DFT results

a free-standing (001) film of 6 cation layers cut from tetragonal (P42/nmc) HfO2, indexed on a 3.6 × 3.6 × 5.2 Å cell, with 1 H2O taken up on each face per 25 Å² cell by LDA on r2SCAN+rVV10 geometries (remark: not checked against measurements; the film left that phase as it relaxed, and what it became depends on the search) -> surface excess energy per unit area relative to the parent crystal and gaseous H₂O at 0 K, averaged over both sides 0.078 J/m², ΔE vs. bulk m-phase (P21/c) and free H₂O at 0 K 135.2 meV per cation
freestanding (101)-oriented tetragonal Hf₀.₅Zr₀.₅O₂ (P42/nmc) thin film with a thickness of 2 cation layers, hkl for a 3.6 × 3.6 × 5.2 Å cell, Hf/Zr planes alternating, 4 × (O → 2 F) per face per 45 Å² by r2SCAN on r2SCAN+rVV10 geometries (remark: not checked against measurements; the film left that phase as it relaxed, and what it became depends on the search; the phase may yet survive in DFT) -> surface excess energy per unit area, averaged over the top and bottom surfaces and referenced to the crystal and free HF and H₂O at 0 K -1.370 J/m², energy with respect to the bulk monoclinic (P21/c) phase and isolated HF and H₂O molecules at 0 K -850.0 meV per cation, reaction energy relative to the bare film per O replaced by 2 F, consuming HF and releasing H₂O (negative if favorable) -1.818 eV, magnitude of the vacuum-level step across the film 0.00 eV
freestanding (001)-oriented ZrO₂ thin film 2 cation layers thick, cut from the ferroelectric orthorhombic Pca2_1 phase, bulk P ∥ c, 2 H₂O/face taken up in a 27 Å² cell, P+ and P− faces as cut by r2SCAN on r2SCAN+rVV10 geometries (remark: not checked against measurements; the film left that phase as it relaxed, and what it became depends on the search) -> surface excess energy per unit area relative to the parent crystal and gaseous H₂O at 0 K, averaged over both sides -0.231 J/m², ΔE vs. bulk m-phase (P21/c) and free H₂O at 0 K -142.8 meV per cation